Simulation summary

Formula, Space group, Case, Functional, Remark, Result
BaMg2Au (001) surface, Cmcm, 12.6-Å-thick slab, r2SCAN+SOC, doubtful: it includes the strain energy of another functional's geometry, surface energy σ 0.69 J/m2
La5Sb3Br, P6_3/mcm, "V_Sb^× defect, calculated in a cell of 36 atoms", PBEsol, -, density of states within about 0.4 eV of the Fermi energy 0.851 states/eV per atom
AlGeP, P3m1, "Pb substituting for Ge (next to 1 Al and 3 Ge), 1 in 8", MS2, -, theoretical widest DOS gap near the Fermi level EF 0.387 eV; theoretical energy separation between the highest filled and lowest empty states 0.387 eV
Sc4FeGa, C2/c, -, HSE06, -, theoretical band gap 0.00 eV
Cd2Hg3Zn2Te7, P1, "Au_Hg defect (site 3 of 3), 1 in every 6 substituted", r2SCAN, -, unit-cell edge length a 4.483 Å; b lattice parameter 10.23 Å; c-axis length 11.11 Å; average nearest-neighbor distance at the 4-coordinate dopant site 2.728 Å; change in average atomic volume -1.318 %
Ti3Ga (111) surface, Pm-3m, 11.5-Å-thick slab, HSE06, -, E_vac − EF 4.27 eV
CaCo2Sb2 (101) surface, I4/mmm, 11.8-Å-thick slab, optPBE-vdW, -, net magnetization 0.39 μB per atom
SrCd2Ge2, I4/mmm, "(100) surface, 8.9 Å film", PET-OMAD-S (machine-learned potential), -, surface energy σ 0.69 J/m2